K4CdAs2 (space group R-3m) by DFT (r2SCAN) -> shear modulus G 8 GPa, Young's modulus (Y) 20 GPa
Ta11NiSi24 (space group C2) by DFT (r2SCAN) -> mass density 8.81 g cm⁻³, energy relative to the most stable decomposition products 60 meV atom⁻¹, atomisation energy per atom 6.06 eV per atom, total DOS at the Fermi energy 0.28 per eV per atom
Cs2SiSe4 (space group C2/m) by r²SCAN+rVV10 -> mass density 4.13 g cm⁻³, energy relative to the most stable decomposition products -26 meV atom⁻¹, atomisation energy per atom 3.49 eV per atom
GaGeSe (space group R-3m) by r²SCANh -> heat of formation -0.48 eV per atom
Zr3Tc2Al (space group P4/mmm), (001) slab by DFT (r2SCAN) -> fluorine adsorption energy calculated with the r²SCAN functional -2.621 eV
Gd2BiO2 (space group I4/mmm) by r²SCAN+rVV10 -> bulk elastic modulus 76 GPa
Cu2SiSe2S (space group Cmc2_1) by r²SCANh -> heat of formation -0.46 eV per atom
LiPdAl2 (space group Fm-3m) by DFT (r2SCAN) -> shear modulus G 62 GPa, Young's modulus (Y) 158 GPa